Calculated properties

Q: What does HSE06 on r2SCAN geometries give for an In atom (neighbours O at 2.10, 2.13, 2.13, 2.14 and 2.18 Å; nearest metal Zn at 2.96 Å; 5.89 Å from the defect) at an O vacancy holding one H (charge 0; as H on metal; the missing O was bonded to 2 In and 1 Ga; nearest metals Ga at 1.7 Å, In at 2.6 Å, Ga at 2.9 Å, Zn at 3.2 Å and Ga at 3.5 Å) in amorphous InGaZnO4 with a low mass density of 5.53 g cm⁻³ (remark: not checked against measurements; a learned potential made the glass; it may ionize in a larger cell; this method's Ga and In couplings were 30 to 70% too small in two measured radicals; the isotropic part lacks core polarization; this form is never the stable one in HSE06)?
A: The isotropic ¹¹⁵In hyperfine coupling is 229 MHz, the principal ¹¹⁵In hyperfine value (smallest in size) is 227 MHz, the principal ¹¹⁵In hyperfine value (middle in size) is 228 MHz and the principal ¹¹⁵In hyperfine value (largest in size) is 230 MHz.